compound, system, theory, remark, log10 of the prefactor of the reaction from the adsorbed state in s⁻¹ at 250 °C, "log10 of the first-order rate constant for reaction of the adsorbed species, in s⁻¹, at 250 °C"
"methylated amorphous SiO2 (a model of SiOCH), with 2.8 Si-CH3 and 1.4 OH per nm², carrying the product of Ru(chd)(CO)3 → Ru(chd)(CO)2* + CO", "reaction Ru(chd)(CO)2* + H2 → Ru(chd)(CO)(H2)* + CO, 1.45 nm² cell, gas at 10 Pa", transition-state theory on r2SCAN+rVV10, "not checked against measurements; an approximate top, which may be no true saddle; an unconfirmed saddle; one patch of a glass that a learned potential made; the slab may have a lower form; with estimated vibrations", 9.8, -4.4